AuHf2 (I4/mmm) (+2.4% biaxial strain in the (001) plane, other dimensions held) was studied in PBE+rVV10L, where its mean density of states in a window of roughly ±0.2 eV centred on EF equals 0.400 states/eV per atom, its Fermi velocity averaged over the Fermi surface equals 4.376 10⁵ m/s, its E(ε) − E(0) equals 20.42 meV/atom and its mean in-plane stress σ∥ (positive = tensile) equals 6.462 GPa. β-Sn (I41/amd) (+2.4% biaxial strain in the (001) plane) was studied in WC, where its mean density of states in a window of roughly ±0.2 eV centred on EF equals 0.496 states/eV per atom, its Fermi velocity averaged over the Fermi surface equals 12.87 10⁵ m/s, its isotropically averaged Drude plasma energy equals 9.167 eV, its in-plane Drude plasma frequency equals 9.477 eV, its Drude plasma energy ħω_p along the c axis equals 8.514 eV and its ρ × λ (directional average) equals 8.090 10⁻¹⁶ Ω m². Within DFT (PBE), Nb2C (P-3m1) is found to have a mean density of states in a window of roughly ±0.2 eV centred on EF of 0.453 states/eV per atom and a Fermi velocity averaged over the Fermi surface of 2.981 10⁵ m/s. Within optB88-vdW, BaSi (Cmcm) is found to have a mean density of states in a window of roughly ±0.2 eV centred on EF of 0.339 states/eV per atom. ε-titanium hydride was studied in r2SCAN meta-GGA, where its mean density of states in a window of roughly ±0.2 eV centred on EF equals 0.329 states/eV per atom. Within r2SCAN meta-GGA, SrSi2 (strontium disilicide) (P6/mmm) is found to have a mean density of states in a window of roughly ±0.2 eV centred on EF of 0.553 states/eV per atom, a Fermi velocity averaged over the Fermi surface of 6.635 10⁵ m/s, an isotropically averaged Drude plasma energy of 5.952 eV, an in-plane Drude plasma frequency of 6.900 eV, a Drude plasma energy ħω_p along the c axis of 3.323 eV and a ρ × λ (directional average) of 10.70 10⁻¹⁶ Ω m². YSi2 (yttrium disilicide) (R-3m) was studied in DFT (PBE), where its mean density of states in a window of roughly ±0.2 eV centred on EF equals 0.438 states/eV per atom and its Fermi velocity averaged over the Fermi surface equals 5.484 10⁵ m/s. Within r2SCAN+SOC, Mo2N (dimolybdenum nitride) (P42/mnm) (on the lattice of Ti2N) is found to have a mean density of states in a window of roughly ±0.2 eV centred on EF of 0.622 states/eV per atom. Within DFT (PBEsol), W2Nb (I4/mmm) is found to have a mean density of states in a window of roughly ±0.2 eV centred on EF of 0.393 states/eV per atom, a Fermi velocity averaged over the Fermi surface of 8.386 10⁵ m/s, an isotropically averaged Drude plasma energy of 7.144 eV, an in-plane Drude plasma frequency of 7.341 eV, a Drude plasma energy ħω_p along the c axis of 6.732 eV and a ρ × λ (directional average) of 9.173 10⁻¹⁶ Ω m². Ti2CuAg (P3m1) (on the lattice of AgCuAl2) was studied in r2SCAN+SOC, where its mean density of states in a window of roughly ±0.2 eV centred on EF equals 0.733 states/eV per atom and its Fermi velocity averaged over the Fermi surface equals 2.050 10⁵ m/s. Within DFT (PBEsol), Heusler HfPd2Al (Fm-3m) (at 4 GPa) is found to have a mean density of states in a window of roughly ±0.2 eV centred on EF of 0.576 states/eV per atom and a Fermi velocity averaged over the Fermi surface of 4.673 10⁵ m/s. Within DFT (PBEsol), RhGa3 (Pm-3m) (on the lattice of RhAl3) is found to have a mean density of states in a window of roughly ±0.2 eV centred on EF of 0.528 states/eV per atom. L12 Pd3Ti (Pm-3m) (+1.6% uniaxial strain along [001]) was studied in vdW-DF-cx (remark: doubtful), where its mean density of states in a window of roughly ±0.2 eV centred on EF equals 0.350 states/eV per atom. Within DFT-LDA, MoWB (P3m1) is found to have a mean density of states in a window of roughly ±0.2 eV centred on EF of 0.401 states/eV per atom and a Fermi velocity averaged over the Fermi surface of 5.781 10⁵ m/s. Within WC, GaCu2Ti (Fm-3m) is found to have a mean density of states in a window of roughly ±0.2 eV centred on EF of 0.409 states/eV per atom and a Fermi velocity averaged over the Fermi surface of 5.096 10⁵ m/s. Within rVV10, face-centered cubic technetium is found to have a mean density of states in a window of roughly ±0.2 eV centred on EF of 1.163 states/eV per atom, a Fermi velocity averaged over the Fermi surface of 6.501 10⁵ m/s, an isotropic shear modulus μ (Hill approximation) of 131.3 GPa, a Young's modulus E in the Hill approximation of 341.4 GPa, a single-crystal elastic constant C11 of 412.7 GPa and a single-crystal elastic constant C12 of 221.7 GPa. As measured, Tc (hcp, P63/mmc) has a shear modulus of 123 GPa (polycrystal, 298 K) and a Young's modulus of 328 GPa (polycrystal, 78 K). TiCuAg2 (P3m1) was studied in DFT-LDA, where its mean density of states in a window of roughly ±0.2 eV centred on EF equals 0.555 states/eV per atom and its Fermi velocity averaged over the Fermi surface equals 4.537 10⁵ m/s. fluorite-type Sn2Pt (-1.5% uniaxial strain along [111]) was studied in r2SCAN meta-GGA, where its mean density of states in a window of roughly ±0.2 eV centred on EF equals 0.316 states/eV per atom, its Fermi velocity averaged over the Fermi surface equals 9.232 10⁵ m/s, its isotropically averaged Drude plasma energy equals 5.886 eV, its in-plane Drude plasma frequency equals 5.922 eV, its Drude plasma energy ħω_p along the c axis equals 5.815 eV and its ρ × λ (directional average) equals 14.63 10⁻¹⁶ Ω m². Within DFT (PBE), CsCl-type AlIr (remark: doubtful) is found to have a mean density of states in a window of roughly ±0.2 eV centred on EF of 0.263 states/eV per atom. CuAl3 (Cmmm) was studied in r2SCAN meta-GGA, where its mean density of states in a window of roughly ±0.2 eV centred on EF equals 0.335 states/eV per atom and its Fermi velocity averaged over the Fermi surface equals 10.64 10⁵ m/s. Ir2CS (P63/mmc) was studied in r2SCAN meta-GGA, where its mean density of states in a window of roughly ±0.2 eV centred on EF equals 0.542 states/eV per atom. Within DFT-LDA, C15 Zn2Hf is found to have a mean density of states in a window of roughly ±0.2 eV centred on EF of 1.100 states/eV per atom. Within DFT (PBEsol), Zn2BaSi2 (I4/mmm) (on the lattice of BaMg2Si2) is found to have a mean density of states in a window of roughly ±0.2 eV centred on EF of 0.226 states/eV per atom. TaW2 (I4/mmm) was studied in r2SCAN meta-GGA, where its mean density of states in a window of roughly ±0.2 eV centred on EF equals 0.381 states/eV per atom, its Fermi velocity averaged over the Fermi surface equals 7.883 10⁵ m/s, its isotropically averaged Drude plasma energy equals 6.589 eV, its in-plane Drude plasma frequency equals 6.802 eV, its Drude plasma energy ħω_p along the c axis equals 6.141 eV and its ρ × λ (directional average) equals 10.20 10⁻¹⁶ Ω m².